{"formula": "L12 VPd3", "case": "+2.4% isotropic strain within the (111) plane", "xc": "r²SCAN", "remark": "not the ground state", "lowest optical phonon at the zone centre (negative if imaginary) [cm⁻¹]": 111.3}
{"formula": "orthorhombic Sc3SeP2", "sg": "Immm", "xc": "r²SCAN", "lowest optical phonon at the zone centre (negative if imaginary) [cm⁻¹]": 131.3}
{"formula": "RuRhAu2", "sg": "I-4m2", "xc": "GGA-PBEsol", "lowest optical phonon at the zone centre (negative if imaginary) [cm⁻¹]": 130.1}
{"formula": "tetragonal HfPd2Ag", "sg": "I4/mmm", "xc": "PET-OMat-S (machine-learned potential)", "lowest optical phonon at the zone centre (negative if imaginary) [cm⁻¹]": 102.2}